DFT results

| Formula | Functional | Remark | Energy separation to the next level [meV] |
|---|---|---|---|
| Si with 1×10¹⁴ cm⁻³ Al at −0.3% strain | VASP (PBEsol) | the next with an even envelope | 11.7 |
| Mg-doped GaP (5×10¹⁶ cm⁻³) under +0.28% strain | VASP (r2SCAN) | the next with an even envelope | 15.8 |
| boron-doped silicon with a doping concentration of 1×10¹⁵ cm⁻³ | VASP (PBEsol) | the next with an even envelope | 0 |
| InP at strain ε = +0.45% (Cd content 1×10¹³ cm⁻³) | VASP (r2SCAN) | the next with an even envelope | 21.0 |